Computed values

r²SCAN+rVV10 gives a top Mg atom (originally bonded to 5 Cl) carrying 1 CH3CN on MgCl2(10-14) surface (1.56 nm² supercell) a Bader charge of the Mg atom of 1.75 e, a total ligand charge from Bader analysis of 0.01 e, an outward displacement of the Mg atom of 0.38 Å, a minimum bond length of the Mg atom to the surface of 2.41 Å and a Nb(Mg–surface), remaining of 5. r²SCAN+rVV10 gives Mg_{i} in AlSb (remark: the guest may have taken a host atom's site) a Bader charge of the Mg atom in charge state 0 of 1.53 e. r²SCAN+rVV10 gives Mg_{i} in wurtzite CdSe (P6_3mc) a Bader charge of the Mg atom in charge state +2 of 1.68 e. r²SCAN predicts that Mg_{Ga} in CuAu-I GaAlAs2 (ordered phase of the alloy) has a Bader charge of the Mg atom in charge state -1 of 1.60 e. r²SCAN+rVV10 predicts that a neutral Mg atom on Ga's site in clean GaN(10-10), strained by +3.0% in its plane (1.40 nm² cell) (remark: a carrier lies partly on the slab's underside) has a Bader charge of the Mg atom (in the top atomic layer) of 1.70 e, a Bader charge of the Mg atom (in the second atomic layer) of 1.70 e, a Bader charge of the Mg atom (in the third atomic layer) of 1.69 e and a Bader charge of the Mg atom (in the fourth atomic layer) of 1.70 e. r²SCAN gives Mg_{Ga} in GaN a Bader charge of the Mg atom in charge state -1 of 1.69 e. r²SCAN predicts that Mg_{Ti} in rutile TiO2 (P4_2/mnm) has a Bader charge of the Mg atom in charge state 0 of 1.76 e and a Bader charge of the Mg atom in charge state -2 of 1.76 e. r²SCAN predicts that Mg_{Al} in GaAl7N8 (Cm) (chemically ordered alloy, 2a site, 4 N neighbors, mean bond length 1.90 Å) has a Bader charge of the Mg atom in charge state -1 of 1.69 e.